{"formula": "Ga2Al2PSb3", "sg": "Cm", "xc": "GGA-PBEsol", "average DOS within approximately ±0.4 eV of the Fermi level [states/eV per atom]": 0.067}
{"formula": "ScHfRuNi", "sg": "F-43m", "xc": "HSE06", "average DOS within approximately ±0.4 eV of the Fermi level [states/eV per atom]": 0.507}
{"formula": "Mg2Ir3Zn3", "sg": "Amm2", "xc": "HSE06", "average DOS within approximately ±0.4 eV of the Fermi level [states/eV per atom]": 0.329}
{"formula": "BaCoGa2", "sg": "P21/m", "xc": "HISS", "average DOS within approximately ±0.4 eV of the Fermi level [states/eV per atom]": 0.502}
{"formula": "orthorhombic WP2", "xc": "GGA-PBEsol", "average DOS within approximately ±0.4 eV of the Fermi level [states/eV per atom]": 0.182}
{"formula": "BaYCu2Ge2", "sg": "P-3m1", "case": "Ba_Y^0, 24-atom cell", "xc": "HSE06", "average DOS within approximately ±0.4 eV of the Fermi level [states/eV per atom]": 0.453}
{"formula": "Mg5Al9", "sg": "R-3m", "xc": "LDA", "average DOS within approximately ±0.4 eV of the Fermi level [states/eV per atom]": 0.404}
{"formula": "MnCoSn4", "sg": "C2/m", "case": "Fe_Co, 1 in 4", "xc": "vdW-DF2", "remark": "doubtful", "average DOS within approximately ±0.4 eV of the Fermi level [states/eV per atom]": 0.548, "spin polarization near EF [%]": 0.67, "total spin moment ms of the cell [μB]": 0.303, "max. atomic spin moment ms [μB]": 3.643}
{"formula": "MgLa2Al7", "sg": "P-4m2", "case": "Si_Al (site 2 of 5), 1 in 28", "xc": "WC", "average DOS within approximately ±0.4 eV of the Fermi level [states/eV per atom]": 0.476}
{"formula": "MgY2AlN", "sg": "P4/mmm", "case": "Mg_Y^0, 40-atom cell", "xc": "r2SCAN+SOC", "average DOS within approximately ±0.4 eV of the Fermi level [states/eV per atom]": 0.211}
{"formula": "Nb3AlC2N2", "sg": "P3m1", "case": "neutral N vacancy (next to 3 Al and 1 Nb), 32-atom cell", "xc": "rev-vdW-DF2", "average DOS within approximately ±0.4 eV of the Fermi level [states/eV per atom]": 0.505}
{"formula": "L12 TiRh3", "case": "Re_Ti, 12.5% Re", "xc": "GGA-PBEsol", "average DOS within approximately ±0.4 eV of the Fermi level [states/eV per atom]": 0.756}